Calculated properties

Compound  System  Method  Atoms-in-molecules (AIM) charge of the reacting Ru atom at the transition state [e]  Atoms-in-molecules (AIM) charge of the reacting C atom at the transition state [e]  Atoms-in-molecules (AIM) charge of the reacting H atom at the transition state [e]
clean ruthenium (0001) surface  reaction Ru(EtCp)(dmpd) → C14H19Ru* + H* (by C-H scission; Ru(EtCp)(dmpd) = (2,4-dimethylpentadienyl)(ethylcyclopentadienyl)ruthenium) at a full inhibitor layer of aniline (bound by aniline → C6H6N* + ½ H2; 1.9 per nm²), less one molecule per cell,, surface cell area 1.57 nm²  r2SCAN+rVV10  0.05  -0.30  0.00